| Crystal | Symmetry | Case | Method | Remark | Result |
|---|---|---|---|---|---|
| Sr2Zn3CdO6 | C2 | - | SevenNet-l3i5 (machine-learned potential) | - | lowest zone-center optical phonon frequency (negative if imaginary) 34.78 cm-1 |
| zirconium disulfide | R-3m | ε$_{biax}$ = +1.5% in the (0001) plane | GW (G0W0@r²SCAN) | - | computed smallest valence-to-conduction band gap at the same k-point 2.559 eV |
| MgInAlSeS$_{3}$ | P1 | - | DFT (r2SCAN) | doubtful | harmonic average of the effective mass of holes over crystal directions 1.305 m_e |
| NaLi$_{2}$TaSSe$_{3}$ | Cm | - | DFT (r2SCAN) | doubtful | harmonic average of the effective mass of holes over crystal directions 2.356 m_e |